Calculations on a C atom (bonded to 2 H and 2 C) of intact adsorbed (3-aminopropyl)triethoxysilane on dehydrated a-SiO2 surface carrying free OH groups (1.4 per nm²) alongside strained, exposed Si atoms (adsorbate coverage of 0.69 per nm²) with PBEsol ΔSCF on r2SCAN+rVV10 geometries (remark: not checked against measurements; one small patch, and a learned potential made the glass; the surface is metastable, as it has a lower form) yield a core-level C 1s binding-energy shift (relative to C bonded to 2 H and 2 C in gaseous APTES) of 0.76 eV.